First-principles data

According to DFT-r2SCAN, CrB-type zirconium monosilicide (uniaxial strain ε = -1.2% along [010]) (remark: without LO-TO splitting) has a highest optical phonon frequency at Γ of 402 cm-1.
At the PET-OMat-S (machine-learned potential) level, Zn6S4SeTe [P3m1] shows a volume of 22.2 Å³/atom.
According to DFT-r2SCAN, RbRaF6 [Pm-3] has a lowest zone-centre optic mode frequency (negative when imaginary) of 71.19 cm-1.
At the DFT-r2SCAN level, hcp gold [P63/mmc] (uniaxial strain ε = -0.5% along [11-20]) shows a lowest zone-centre optic mode frequency (negative when imaginary) of 32.91 cm-1.
At the DFT-HSE06 level, intermetallic AgCu4Sn [F-43m] shows a calculated band-gap energy of 0.00 eV.
According to DFT-HSE06, the magnesium mercury oxide Mg2HgO3 [C2/c] (remark: doubtful: it includes the strain energy of another functional's geometry) has a formation energy per atom of -1.77 eV/atom.
According to DFT-PBEsol, K2NaOBr [P4/mmm] has an elastic stiffness constant C33 of 63.14 GPa, an elastic stiffness constant C44 of 14.75 GPa, a Voigt-Reuss-Hill Poisson ratio ν_VRH of 0.232, a polycrystalline P-wave velocity of 4.207 km s⁻¹, a v_t (polycrystal) of 2.485 km s⁻¹ and a θ_D from the mean sound velocity of 281.2 K.
According to LC-ωPBE, Mg2CdZnSe4 [I-42m] (on the lattice of Mg2CdZnS4) has a calculated lowest direct bandgap of 7.990 eV.
At the HSE03 level, Cs2ZnCl2F3 [Cmmm] shows a calculated band-gap energy of 0.00 eV.
At the DFT-r2SCAN level, LiAgPbSnS2Se2 [P1] shows an orientationally averaged electronic relative permittivity ε_r,∞ of 7.340 and a direction-averaged n(0) of 2.709.
According to DFT-r2SCAN, intermetallic RhCuGa2 [I-4m2] (lattice parameters set to CoCuGa2 values) (remark: without LO-TO splitting) has a highest optical phonon frequency at Γ of 264 cm-1.
According to DFT-r2SCAN, Pb2SnSSe2 [P-3m1] (biaxially strained by -2% in the (10-10) plane) has a volume of 27.2 Å³/atom.
At the DFT-r2SCAN level, La4S2TeSeH4 [C2/m] (biaxially strained by +1.5% in the (010) plane) shows an E_strained − E_unstrained of 4.112 meV per atom and a mean in-plane stress (negative in compression) of 2.168 GPa.
At the DFT-PBEsol level, In2SnTeO8 [Cmmm] shows a lowest zone-centre optic mode frequency (negative when imaginary) of 78.72 cm-1.
At the DFT (LDA) level, NaLiK2S2 [C2] shows a formation energy per atom of -1.16 eV/atom.
According to MEAM (force field), 3C-aluminum nitride (+1.12% shear, axes [110] and [001]) has an E_strained − E_unstrained of 0.400 meV per atom and a τ of 1.100 GPa.
At the Stillinger-Weber (force field) level, the cadmium mercury zinc sulfide CdHg2Zn2S5 [I-4m2] (lattice parameters set to CdHg2Zn2Se5 values) (remark: without LO-TO splitting) shows a highest optical phonon frequency at Γ of 392 cm-1.
At the DFT-PBEsol level, the magnesium cobalt nickel carbide MgCoNi2C [P4/mmm] shows an elastic stiffness constant C33 of 434.9 GPa, an elastic stiffness constant C44 of 82.32 GPa, a Voigt-Reuss-Hill Poisson ratio ν_VRH of 0.303, a polycrystalline P-wave velocity of 6.973 km s⁻¹, a v_t (polycrystal) of 3.707 km s⁻¹ and a θ_D from the mean sound velocity of 561.7 K.
According to DFT-PBEsol, the magnesium zirconium carbide MgZr2C [R-3m] has an elastic stiffness constant C13 of 35.07 GPa, an elastic stiffness constant C33 of 146.8 GPa, an elastic stiffness constant C44 of 40.74 GPa, a Drude ħω_p (rms average over x, y and z) of 2.914 eV, a c-axis unscreened plasma energy of 2.241 eV and a bulk resistivity × MFP, directional mean of 27.27 10⁻¹⁶ Ω m².
According to mBEEF, Cs2K2Mg4SbAs3 [I4mm] (biaxially strained by +0.75% in the (001) plane) has an E_strained − E_unstrained of 0.557 meV per atom and a mean in-plane stress (negative in compression) of 0.401 GPa.
At the evGW0@r2SCAN level, SrAg2PbCl6 [R-3] shows a calculated band-gap energy of 5.44 eV.
At the DFT-PBEsol level, the cesium aluminum silicide CsAlSi [P-6m2] shows a compression modulus of 32 GPa.
At the r2SCAN+D3(BJ) level, RaIn2Br6 [R3] shows a volume of 40.0 Å³/atom.
According to BEEF-vdW, the cesium potassium molybdenum fluoride Cs2KMoF6 [Fm-3m] has a magnetic moment per atom of 0.30 μ_B/atom.
At the WC level, the sodium silver zirconium selenide NaAg3ZrSe4 [P-43m] shows an electron band mass of 0.25 m0.
According to HISS, W2ZnO4 [Fd-3m] (-0.75% biaxial strain in the (111) plane) has a volume of 10.8 Å³/atom.
According to DFT-HSE06, orthorhombic PdSn has a formation energy per atom of -0.67 eV/atom.
According to WC, BaSi4O9 [C2] has a calculated lowest direct bandgap of 4.486 eV.
At the DFT-r2SCAN level, Al3P2As [I-4m2] (at 2 GPa) shows an orientation-averaged phonon thermal conductivity at 300 K of 57.00 W/(m K), a lattice thermal conductivity κ_⊥ (normal to c) at 300 K of 64.50 W/(m K) and an orientation-averaged phonon thermal conductivity at 300 K for isotopically pure material of 57.00 W/(m K).
At the DFT-HSE06 level, Mg4SSe2Te [C2/m] shows a calculated band-gap energy of 1.79 eV.
According to DFT (LDA), ordered KSe0.5S0.5 [P63mc] (biaxially strained by +3% in the (0001) plane) has an E_strained − E_unstrained of 8.498 meV per atom and a mean in-plane stress (negative in compression) of 1.539 GPa.
According to DFT-HSE06, intermetallic Y4Ru3Pd [P4/mmm] has a lowest zone-centre optic mode frequency (negative when imaginary) of 96.27 cm-1.